First-principles data

As–Hg pair (neutral atoms, isolated), minimum-energy electronic state among those found / scalar-relativistic r²SCAN / gap from the lowest to the next electron configuration found with the atoms 2.4 Å apart 0.41 eV / gap from the lowest to the next electron configuration found with the atoms 2.6 Å apart 0.75 eV
Sn–Lu pair (neutral atoms, isolated), minimum-energy electronic state among those found / scalar-relativistic r²SCAN / gap from the lowest to the next electron configuration found with the atoms 1.8 Å apart 0.70 eV / gap from the lowest to the next electron configuration found with the atoms 2 Å apart 0.22 eV / gap from the lowest to the next electron configuration found with the atoms 2.2 Å apart 0.35 eV / gap from the lowest to the next electron configuration found with the atoms 2.4 Å apart 0.29 eV / gap from the lowest to the next electron configuration found with the atoms 2.6 Å apart 0.05 eV
Ge–Cd pair (neutral atoms, isolated), minimum-energy electronic state among those found / scalar-relativistic r²SCAN / gap from the lowest to the next electron configuration found with the atoms 0.3 Å apart 0.26 eV / gap from the lowest to the next electron configuration found with the atoms 0.4 Å apart 0.12 eV / gap from the lowest to the next electron configuration found with the atoms 0.9 Å apart 0.83 eV / gap from the lowest to the next electron configuration found with the atoms 1 Å apart 0.61 eV / gap from the lowest to the next electron configuration found with the atoms 1.1 Å apart 0.12 eV / gap from the lowest to the next electron configuration found with the atoms 1.2 Å apart 0.57 eV
an isolated pair of neutral Tc and Cd atoms, lowest electronic state found / scalar-relativistic r²SCAN / gap from the lowest to the next electron configuration found with the atoms 2.6 Å apart 0.25 eV
Ti–Ge pair (neutral atoms, isolated), minimum-energy electronic state among those found / scalar-relativistic r²SCAN / gap from the lowest to the next electron configuration found with the atoms 0.8 Å apart 0.01 eV / gap from the lowest to the next electron configuration found with the atoms 0.9 Å apart 0.99 eV / gap from the lowest to the next electron configuration found with the atoms 1 Å apart 0.90 eV / gap from the lowest to the next electron configuration found with the atoms 1.1 Å apart 0.56 eV / gap from the lowest to the next electron configuration found with the atoms 1.2 Å apart 0.19 eV / gap from the lowest to the next electron configuration found with the atoms 1.3 Å apart 0.40 eV
an isolated pair of neutral F and Al atoms, lowest electronic state found / scalar-relativistic r²SCAN / gap from the lowest to the next electron configuration found with the atoms 0.1 Å apart 0.33 eV / gap from the lowest to the next electron configuration found with the atoms 0.8 Å apart 0.67 eV
an isolated pair of neutral V and I atoms, lowest electronic state found / scalar-relativistic r²SCAN / gap from the lowest to the next electron configuration found with the atoms 2.2 Å apart 0.01 eV
Co–Rh pair (neutral atoms, isolated), minimum-energy electronic state among those found / scalar-relativistic r²SCAN / gap from the lowest to the next electron configuration found with the atoms 0.35 Å apart 0.30 eV / gap from the lowest to the next electron configuration found with the atoms 0.4 Å apart 0.56 eV / gap from the lowest to the next electron configuration found with the atoms 0.45 Å apart 0.57 eV / gap from the lowest to the next electron configuration found with the atoms 0.5 Å apart 0.49 eV / gap from the lowest to the next electron configuration found with the atoms 0.6 Å apart 0.81 eV / gap from the lowest to the next electron configuration found with the atoms 0.7 Å apart 0.82 eV
Zr–Bi pair (neutral atoms, isolated), minimum-energy electronic state among those found / scalar-relativistic r²SCAN / gap from the lowest to the next electron configuration found with the atoms 0.35 Å apart 0.09 eV / gap from the lowest to the next electron configuration found with the atoms 0.4 Å apart 0.08 eV / gap from the lowest to the next electron configuration found with the atoms 0.45 Å apart 0.73 eV / gap from the lowest to the next electron configuration found with the atoms 0.5 Å apart 0.59 eV / gap from the lowest to the next electron configuration found with the atoms 0.6 Å apart 0.06 eV / gap from the lowest to the next electron configuration found with the atoms 0.7 Å apart 0.82 eV
an isolated pair of neutral La and Hf atoms, lowest electronic state found / scalar-relativistic r²SCAN / gap from the lowest to the next electron configuration found with the atoms 0.4 Å apart 0.37 eV / gap from the lowest to the next electron configuration found with the atoms 0.7 Å apart 0.38 eV / gap from the lowest to the next electron configuration found with the atoms 0.8 Å apart 0.31 eV / gap from the lowest to the next electron configuration found with the atoms 1.1 Å apart 0.23 eV / gap from the lowest to the next electron configuration found with the atoms 1.2 Å apart 0.74 eV / gap from the lowest to the next electron configuration found with the atoms 1.3 Å apart 0.39 eV
Cr–Ir pair (neutral atoms, isolated), minimum-energy electronic state among those found / scalar-relativistic r²SCAN / gap from the lowest to the next electron configuration found with the atoms 1.5 Å apart 0.89 eV / gap from the lowest to the next electron configuration found with the atoms 1.6 Å apart 0.74 eV / gap from the lowest to the next electron configuration found with the atoms 1.8 Å apart 0.31 eV / gap from the lowest to the next electron configuration found with the atoms 2 Å apart 0.03 eV
In–Ta pair (neutral atoms, isolated), minimum-energy electronic state among those found / scalar-relativistic r²SCAN / gap from the lowest to the next electron configuration found with the atoms 2.6 Å apart 0.10 eV
Ti–Xe pair (neutral atoms, isolated), minimum-energy electronic state among those found / scalar-relativistic r²SCAN / gap from the lowest to the next electron configuration found with the atoms 0.35 Å apart 0.96 eV / gap from the lowest to the next electron configuration found with the atoms 0.6 Å apart 0.25 eV / gap from the lowest to the next electron configuration found with the atoms 1 Å apart 0.11 eV / gap from the lowest to the next electron configuration found with the atoms 1.1 Å apart 0.23 eV / gap from the lowest to the next electron configuration found with the atoms 1.2 Å apart 0.87 eV / gap from the lowest to the next electron configuration found with the atoms 1.3 Å apart 0.24 eV
Li–Cd pair (neutral atoms, isolated), minimum-energy electronic state among those found / scalar-relativistic r²SCAN / gap from the lowest to the next electron configuration found with the atoms 0.4 Å apart 0.61 eV / gap from the lowest to the next electron configuration found with the atoms 0.45 Å apart 0.50 eV / gap from the lowest to the next electron configuration found with the atoms 0.5 Å apart 0.39 eV / gap from the lowest to the next electron configuration found with the atoms 0.6 Å apart 0.26 eV / gap from the lowest to the next electron configuration found with the atoms 0.7 Å apart 0.29 eV / gap from the lowest to the next electron configuration found with the atoms 0.8 Å apart 0.62 eV
V–Ni pair (neutral atoms, isolated), minimum-energy electronic state among those found / scalar-relativistic r²SCAN / gap from the lowest to the next electron configuration found with the atoms 0.2 Å apart 0.64 eV / gap from the lowest to the next electron configuration found with the atoms 0.25 Å apart 0.45 eV / gap from the lowest to the next electron configuration found with the atoms 0.3 Å apart 0.07 eV / gap from the lowest to the next electron configuration found with the atoms 0.5 Å apart 0.48 eV / gap from the lowest to the next electron configuration found with the atoms 0.6 Å apart 0.14 eV / gap from the lowest to the next electron configuration found with the atoms 0.7 Å apart 0.93 eV
Cd–Hf pair (neutral atoms, isolated), minimum-energy electronic state among those found / scalar-relativistic r²SCAN / gap from the lowest to the next electron configuration found with the atoms 2.8 Å apart 0.17 eV
Ru–Hg pair (neutral atoms, isolated), minimum-energy electronic state among those found / scalar-relativistic r²SCAN / gap from the lowest to the next electron configuration found with the atoms 1.6 Å apart 0.03 eV / gap from the lowest to the next electron configuration found with the atoms 1.8 Å apart 0.48 eV / gap from the lowest to the next electron configuration found with the atoms 2 Å apart 0.34 eV / gap from the lowest to the next electron configuration found with the atoms 2.2 Å apart 0.04 eV / gap from the lowest to the next electron configuration found with the atoms 2.4 Å apart 0.03 eV / gap from the lowest to the next electron configuration found with the atoms 2.6 Å apart 0.02 eV
Si–Nb pair (neutral atoms, isolated), minimum-energy electronic state among those found / scalar-relativistic r²SCAN / gap from the lowest to the next electron configuration found with the atoms 0.2 Å apart 0.53 eV / gap from the lowest to the next electron configuration found with the atoms 0.25 Å apart 0.61 eV / gap from the lowest to the next electron configuration found with the atoms 0.3 Å apart 0.72 eV / gap from the lowest to the next electron configuration found with the atoms 0.35 Å apart 0.91 eV / gap from the lowest to the next electron configuration found with the atoms 0.9 Å apart 0.80 eV / gap from the lowest to the next electron configuration found with the atoms 1 Å apart 0.65 eV
Xe–Pb pair (neutral atoms, isolated), minimum-energy electronic state among those found / scalar-relativistic r²SCAN / gap from the lowest to the next electron configuration found with the atoms 0.4 Å apart 0.86 eV / gap from the lowest to the next electron configuration found with the atoms 0.6 Å apart 0.98 eV / gap from the lowest to the next electron configuration found with the atoms 0.7 Å apart 0.05 eV / gap from the lowest to the next electron configuration found with the atoms 0.8 Å apart 0.23 eV / gap from the lowest to the next electron configuration found with the atoms 0.9 Å apart 0.02 eV / gap from the lowest to the next electron configuration found with the atoms 1 Å apart 0.80 eV
Se–Sr pair (neutral atoms, isolated), minimum-energy electronic state among those found / scalar-relativistic r²SCAN / gap from the lowest to the next electron configuration found with the atoms 0.4 Å apart 0.97 eV / gap from the lowest to the next electron configuration found with the atoms 0.6 Å apart 0.73 eV / gap from the lowest to the next electron configuration found with the atoms 0.7 Å apart 0.79 eV / gap from the lowest to the next electron configuration found with the atoms 0.8 Å apart 0.73 eV / gap from the lowest to the next electron configuration found with the atoms 0.9 Å apart 0.66 eV / gap from the lowest to the next electron configuration found with the atoms 1 Å apart 0.40 eV
La–Lu pair (neutral atoms, isolated), minimum-energy electronic state among those found / scalar-relativistic r²SCAN / gap from the lowest to the next electron configuration found with the atoms 2 Å apart 0.12 eV / gap from the lowest to the next electron configuration found with the atoms 2.2 Å apart 0.09 eV / gap from the lowest to the next electron configuration found with the atoms 2.4 Å apart 0.07 eV / gap from the lowest to the next electron configuration found with the atoms 2.6 Å apart 0.17 eV
Kr–Lu pair (neutral atoms, isolated), minimum-energy electronic state among those found / scalar-relativistic r²SCAN / gap from the lowest to the next electron configuration found with the atoms 2 Å apart 0.15 eV / gap from the lowest to the next electron configuration found with the atoms 2.2 Å apart 0.08 eV / gap from the lowest to the next electron configuration found with the atoms 2.4 Å apart 0.01 eV / gap from the lowest to the next electron configuration found with the atoms 2.6 Å apart 0.04 eV / gap from the lowest to the next electron configuration found with the atoms 2.8 Å apart 0.07 eV / gap from the lowest to the next electron configuration found with the atoms 3 Å apart 0.08 eV
an isolated pair of neutral O and Ru atoms, lowest electronic state found / scalar-relativistic r²SCAN / gap from the lowest to the next electron configuration found with the atoms 0.2 Å apart 0.40 eV / gap from the lowest to the next electron configuration found with the atoms 0.25 Å apart 0.63 eV / gap from the lowest to the next electron configuration found with the atoms 0.3 Å apart 0.55 eV / gap from the lowest to the next electron configuration found with the atoms 0.35 Å apart 0.29 eV / gap from the lowest to the next electron configuration found with the atoms 0.4 Å apart 0.12 eV / gap from the lowest to the next electron configuration found with the atoms 0.45 Å apart 0.20 eV
Sn–Pt pair (neutral atoms, isolated), minimum-energy electronic state among those found / scalar-relativistic r²SCAN / gap from the lowest to the next electron configuration found with the atoms 1.5 Å apart 0.57 eV
Al–Tl pair (neutral atoms, isolated), minimum-energy electronic state among those found / scalar-relativistic r²SCAN / gap from the lowest to the next electron configuration found with the atoms 2.2 Å apart 0.84 eV / gap from the lowest to the next electron configuration found with the atoms 2.4 Å apart 0.42 eV
O–Ca pair (neutral atoms, isolated), minimum-energy electronic state among those found / scalar-relativistic r²SCAN / gap from the lowest to the next electron configuration found with the atoms 0.1 Å apart 0.16 eV / gap from the lowest to the next electron configuration found with the atoms 0.125 Å apart 0.34 eV / gap from the lowest to the next electron configuration found with the atoms 0.15 Å apart 0.80 eV / gap from the lowest to the next electron configuration found with the atoms 0.2 Å apart 0.90 eV / gap from the lowest to the next electron configuration found with the atoms 0.25 Å apart 0.84 eV / gap from the lowest to the next electron configuration found with the atoms 0.4 Å apart 0.94 eV
an isolated pair of neutral Cu and Ge atoms, lowest electronic state found / scalar-relativistic r²SCAN / gap from the lowest to the next electron configuration found with the atoms 0.9 Å apart 0.32 eV / gap from the lowest to the next electron configuration found with the atoms 1 Å apart 0.94 eV / gap from the lowest to the next electron configuration found with the atoms 1.2 Å apart 0.95 eV / gap from the lowest to the next electron configuration found with the atoms 1.3 Å apart 0.51 eV / gap from the lowest to the next electron configuration found with the atoms 1.4 Å apart 0.18 eV / gap from the lowest to the next electron configuration found with the atoms 1.5 Å apart 0.09 eV
isolated neutral Te–Te diatomic system, minimum-energy electronic state among those found / scalar-relativistic r²SCAN / gap from the lowest to the next electron configuration found with the atoms 2 Å apart 0.98 eV / gap from the lowest to the next electron configuration found with the atoms 2.2 Å apart 0.96 eV / gap from the lowest to the next electron configuration found with the atoms 2.4 Å apart 0.94 eV
Zr–Rh pair (neutral atoms, isolated), minimum-energy electronic state among those found / scalar-relativistic r²SCAN / gap from the lowest to the next electron configuration found with the atoms 1.3 Å apart 0.03 eV / gap from the lowest to the next electron configuration found with the atoms 1.4 Å apart 0.20 eV / gap from the lowest to the next electron configuration found with the atoms 1.5 Å apart 0.23 eV / gap from the lowest to the next electron configuration found with the atoms 1.6 Å apart 0.12 eV / gap from the lowest to the next electron configuration found with the atoms 1.8 Å apart 0.01 eV / gap from the lowest to the next electron configuration found with the atoms 2 Å apart 0.38 eV
Cd–Lu pair (neutral atoms, isolated), minimum-energy electronic state among those found / scalar-relativistic r²SCAN / gap from the lowest to the next electron configuration found with the atoms 0.4 Å apart 0.46 eV / gap from the lowest to the next electron configuration found with the atoms 0.45 Å apart 0.75 eV / gap from the lowest to the next electron configuration found with the atoms 0.6 Å apart 0.49 eV / gap from the lowest to the next electron configuration found with the atoms 0.7 Å apart 0.16 eV / gap from the lowest to the next electron configuration found with the atoms 0.8 Å apart 0.20 eV / gap from the lowest to the next electron configuration found with the atoms 0.9 Å apart 0.79 eV
Cl–Os pair (neutral atoms, isolated), minimum-energy electronic state among those found / scalar-relativistic r²SCAN / gap from the lowest to the next electron configuration found with the atoms 0.35 Å apart 0.45 eV / gap from the lowest to the next electron configuration found with the atoms 0.6 Å apart 0.01 eV / gap from the lowest to the next electron configuration found with the atoms 0.7 Å apart 0.10 eV / gap from the lowest to the next electron configuration found with the atoms 0.9 Å apart 0.22 eV / gap from the lowest to the next electron configuration found with the atoms 1.1 Å apart 0.26 eV / gap from the lowest to the next electron configuration found with the atoms 1.3 Å apart 0.70 eV
Mo–Rh pair (neutral atoms, isolated), minimum-energy electronic state among those found / scalar-relativistic r²SCAN / gap from the lowest to the next electron configuration found with the atoms 0.4 Å apart 0.26 eV / gap from the lowest to the next electron configuration found with the atoms 0.45 Å apart 0.30 eV / gap from the lowest to the next electron configuration found with the atoms 0.5 Å apart 0.29 eV / gap from the lowest to the next electron configuration found with the atoms 0.6 Å apart 0.19 eV / gap from the lowest to the next electron configuration found with the atoms 0.7 Å apart 0.08 eV / gap from the lowest to the next electron configuration found with the atoms 0.8 Å apart 0.61 eV